Simulation summary

Crystal & Space group & Case & Theory & Remark & Result & experiment \\
\hline
orthorhombic ordered CuMnP$_{0.25}$As$_{0.75}$ & Amm2 & -2% biaxial strain in the (001) plane & PBEsol & not the ground state; doubtful & unit-cell parameter a 3.419 Å; lattice constant b 6.922 Å; minimum distance from As to its nearest neighbors 2.324 Å; maximum first-shell As–neighbour separation r$_{max}$ 2.610 Å; out-of-plane strain normal to (001) 1.229 % & - \\
wurtzite CdTe & - & - & PBE & - & unit-cell parameter a 4.675 Å; length of lattice vector c 7.665 Å; crystallographic density D$_x$ 5.494 g/cm3; mean NN distance 2.865 Å; smallest separation between any cadmium atom and another atom 2.865 Å & a = 4.58, c = 7.5 Å (wurtzite), density = 5.9 g/cm³ (wurtzite, 300 K) \\
Cu2CdSnO4 & P-3m1 & +1.2% biaxial strain in the (0001) plane & PBEsol & doubtful & magnetization M 0.07 μB/atom & - \\
LiMg2Pt & Fm-3m & - & PET-OMAD-S (machine-learned potential) & - & formation energy -0.60 eV per atom & - \\
KCoSe2 & C2/c & - & PBE & not the ground state & D(E) averaged from about 0.2 eV below to about 0.2 eV above E$_F$ 0.685 states/eV per atom; spin polarisation near the Fermi level -10.56 %; maximum spin magnetic moment on a single atom 1.112 Bohr magnetons & - \\
tetragonal Cu$_2$AlSe$_2$ & I4/mmm & on the lattice of Cu2TlSe2 & PBEsol & - & wavenumber of the lowest-lying optical phonon at the Brillouin zone centre (negative if imaginary) -90.96 1/cm & - \\
Hf3Si3N8 & R3 & +2.25% uniaxial strain along [0001] & GLLB-SC & doubtful & effective mass of electrons 0.97 m_0 & - \\
orthorhombic ThReB$_4$ & Cmmm & - & MACE-MPA-0 (machine-learned potential) & - & V/N 11.2 Å3/atom & - \\
β-MoSi$_2$ & - & - & PBE+D2 & doubtful: the gap is so narrow that the bands may be crossed or inverted & computed E$_g$ 0.06 eV & - \\
orthorhombic ordered Hf$_{0.25}$Ti$_{0.75}$Si & Pmmm & - & MACE-MPA-0 (machine-learned potential) & - & V/N 15.2 Å3/atom & - \\
rhombohedral ordered PbS$_{0.5}$Se$_{0.5}$ & R3m & - & PBEsol & - & directional harmonic mean hole mass ⟨1/m$_h$*⟩⁻¹ 0.542 m_0 & - \\
trigonal ordered Ga$_{0.5}$Al$_{0.5}$N & P3m1 & -1% biaxial strain in the (0001) plane & HSE06@PBE & - & computed E$_g$ 4.28 eV & - \\